YIr$_2$Zn$_4$ [P4$_2$/mnm] by DFT (r2SCAN) -> compression modulus 127 GPa
Sc2RuGa [P4/mmm] by DFT (r2SCAN) -> compression modulus 113 GPa
Sr5Ca7 [Pmm2] by DFT (r2SCAN) -> compression modulus 15 GPa
ThRu$_4$B$_4$ [I4$_1$/acd] by DFT (r2SCAN) -> compression modulus 265 GPa
Ba$_3$Mg$_2$Zn$_4$ [C2/m] by DFT (r2SCAN) -> compression modulus 25 GPa
YCuGa$_5$ [P4/mmm] by DFT (r2SCAN) -> compression modulus 79 GPa
Ba$_2$ScO$_3$Cl [P4/nmm] by DFT (r2SCAN) -> compression modulus 72 GPa
YAsSe$_4$ [P$\bar{1}$] by r²SCAN+rVV10 -> compression modulus 21 GPa
SnAs$_4$Te$_7$ [P$\bar{3}$m1] by r²SCAN+rVV10 -> compression modulus 36 GPa
Lu$_2$FeGa$_8$ [P4/mmm] by DFT (r2SCAN) -> compression modulus 83 GPa
Sc$_4$CuAg$_3$ [P4/mmm] by DFT (r2SCAN) -> compression modulus 90 GPa
Mg2RhSi [P63/mmc] by DFT (r2SCAN) -> compression modulus 100 GPa
CaYZn$_4$ [Immm] by DFT (r2SCAN) -> compression modulus 61 GPa
Ca$_3$Ga$_4$Ge$_2$ [C2/m] by DFT (r2SCAN) -> compression modulus 55 GPa
BaAg6F12 [R-3m] by DFT (r2SCAN) -> compression modulus 66 GPa
h-MgO [P63/mmc] by DFT (r2SCAN) -> compression modulus 138 GPa [expt.: MgO (periclase, Fm-3m): bulk modulus 160 GPa (single crystal, 298 K, adiabatic)]
Ta$_3$Mo [P2$_1$/m] by DFT (r2SCAN) -> compression modulus 217 GPa
Mg$_2$SeS [P$\bar{4}$m2] by DFT (r2SCAN) -> compression modulus 54 GPa
ErPS [Pnma] by DFT (r2SCAN) -> compression modulus 90 GPa
Ca$_3$Rh$_7$B$_2$ [R$\bar{3}$m] by DFT (r2SCAN) -> compression modulus 144 GPa
SmNiSi$_3$ [Cmmm] by DFT (r2SCAN) -> compression modulus 125 GPa
MgCdZn2O4 [I-42m] by DFT (r2SCAN) -> compression modulus 131 GPa
Mg$_5$Sn$_3$ [Cmmm] by DFT (r2SCAN) -> compression modulus 41 GPa
ZrGeSe₃S [Cmc2₁, orthorhombic] by r²SCAN+rVV10 -> compression modulus 31 GPa